ReB in P-6m2 by DFT (PBE) -> formation enthalpy -0.30 eV atom⁻¹
Cs$_{2}$CdI$_{4}$ in C222$_{1}$, gap: HSE06, wavelength: 589, thickness: 500 by r²SCAN+rVV10 with independent particles and HSE06's gap, at long wavelengths -> independent-particle refractive index in the long-wavelength limit 1.86, zero-frequency birefringence at the independent-particle level 0.015
RbMoN$_{2}$ in R-3m by DFT (PBE) -> cell volume per atom 14.0 Å³/atom
RaBaFe$_{4}$O$_{8}$ in P312 by r²SCAN+U -> cell volume per atom 16.6 Å³/atom